formula	space group	case	method	remark	result
IrAsTe	#14	(001) surface, 6.2 Å film	LAK	doubtful: it includes the strain energy of another functional's geometry	surface energy 0.85 J/m²
CoO2	R-3m	-	r²SCAN+D3(BJ)	-	lattice constant a 2.775 Å; lattice constant c 13.21 Å; density 5.144 g/cm³; mean distance to the nearest neighbour 1.852 Å; mean spacing of the layers 4.402 Å
Pb7S3Se4	#12	Br-for-S substitution (Br_S) (site 1 of 2), 1 in 9	PBEsol	-	substitution energy -0.01 eV
Bi2Ba2O5	#62	-	PBEsol	-	energy of formation -2.01 eV per atom
MnRb2I6	#225	(111) surface, 12.8 Å film	r²SCAN+rVV10	-	calculated band gap 0.00 eV
WV2	-	(10-10)-oriented film, about 11 Å thick ({211} on the underlying cubic axes)	MS-PBEl	-	density of states within about 0.2 eV of the Fermi level 1.226 states/eV per atom
RhTiSi	-	(100)-oriented film, about 12 Å thick, with Ta for the outermost Ti	r²SCAN	-	work function 3.72 eV
TiMnCu4Ga2	P4/mmm	-	PBEsol	-	volume 12.9 Å³ per atom
NiFe3Mn	#107	-	r²SCAN	-	net moment 2.53 μB per atom
TaN	I41md	(110) surface, 9.2 Å film	r²SCAN	-	surface energy 3.19 J/m²
RuV3Te6	#148	-	PBEsol	not the ground state; doubtful: the cell and its end members may not have kept one structure	energy of mixing from Ru2Te3 and V2Te3 in the R-3 structure 0.001 meV/atom
Al2AgZr2	#127	-	PBEsol	-	bulk modulus 115 GPa
Ti2Sc2Ge2N	#139	(100) surface, 8.0 Å film	HSE06	-	work function 3.51 eV
Ni8LaP2	#12	neutral missing Ni atom (v_Ni) (next to 9 Ni and 2 P), 33-atom cell	rMS-RPBEl	-	density of states within about 0.4 eV of the Fermi level 0.781 states/eV per atom
GaSBr	#31	ultrathin sheet, 2 layers	HSE06+D3	-	cleavage energy 0.16 J/m²
PtMn3Nb2	#166	neutral Pt-on-Nb antisite defect (Pt_Nb), 24-atom cell	PBEsol	-	mean outward shift of the defect site's first shell of neighbours -0.023 Å; largest shift of a host atom 0.189 Å
Mg2CaBa3	#123	neutral missing Ca atom (v_Ca), 24-atom cell, from the pure elements	MACE-MPA-0 (machine-learned potential)	-	defect formation energy 0.63 eV
Ti3PbO7	#11	-	MACE-MPA-0+D3(BJ) (machine-learned potential)	-	volume 12.3 Å³ per atom
CuH3NCl	#199	Br-for-Cl substitution (Br_Cl), 1 in 8	DSH	-	calculated widest gap near the Fermi level 5.472 eV; calculated gap between filled and empty levels 5.472 eV
Tl3FeCl5	Fmmm	neutral Tl vacancy (14-fold site), 36-atom cell, from the pure elements	r²SCAN	doubtful: this method may have relaxed the cell to another structure than the given one	defect formation energy 1.03 eV
Co3Fe2Ge	#164	(10-10) surface, 13.8 Å film	LDA	doubtful: it includes the strain energy of another functional's geometry	surface energy 2.69 J/m²
RhLaGeO	#129	(100) surface, 6.2 Å film	HSE06	-	work function 3.44 eV
Nb5Mn	P4/mmm	neutral Mn vacancy, 24-atom cell, Nb-rich	PBEsol	-	defect formation energy 2.30 eV
AgPd4O8	#12	(110) surface, 10.4 Å film	HSE12s	doubtful: it includes the strain energy of another functional's geometry	surface energy 1.05 J/m²